r2SCAN+rVV10 run on substrate-free HfO2 film 8 cation layers thick, cut parallel to the (100) plane of the tetragonal P42/nmc crystal, indexed with a = 3.6 Å, b = 3.6 Å, c = 5.2 Å, coverage of 1 NH3 per 37 Å² on each surface (remark: not checked against measurements; it may have no barrier to the lower form; only metastable) finished: mean d(M–NH2) for surface NH2 bonded to 1 cation = 2.10 Å, average Bader charge of surface NH2 bonded to 1 cation = -0.61 e, mean bond length of surface oxygen with 3 cation neighbours = 2.10 Å, Bader partial charge averaged over surface oxygen atoms bridging 3 cations = -1.30 e, mean cation–OH bond distance for 2-fold coordinated OH at the surface = 2.18 Å, average q_Bader of surface OH bound to 2 cations = -0.72 e